Computed values

* MnBi2S4 (No. 2): PBE V/N 24.4 A^3/atom
* BiLi2Rb (No. 225): r2SCAN V/N 26.9 A^3/atom
* BiAuOSe (Cmme): HSE06+D3 heat of formation -0.60 eV/atom
* LuCsF4 (No. 20): r2SCAN theoretical smallest direct gap 6.84 eV
* FeMnYO4 (No. 12): r2SCAN V/N 12.7 A^3/atom
* BeB2O4 (No. 36): r2SCAN density 3.26 g/cm3, cohesive energy 6.53 eV/atom
* MoLaN3H2 (No. 99): r2SCAN heat of formation -0.61 eV/atom
* VMnCsO4 (No. 82): r2SCAN+U heat of formation -2.32 eV/atom
* MoAlBeO4 (No. 62): r2SCAN+U G 119.7 GPa, Young's modulus E 304 GPa
* BiLuBa2O6 (No. 225): r2SCAN electronic part of the relative permittivity at the r²SCAN level 4.57
* CoTaP (No. 62): r2SCAN density 11.97 g/cm3, formation energy with respect to competing phases -70 meV per atom, cohesive energy 6.16 eV/atom, DOS at E_F 0.43 per eV per atom
* Ir3Ru3SrAs4 (No. 187): PBE V/N 16.1 A^3/atom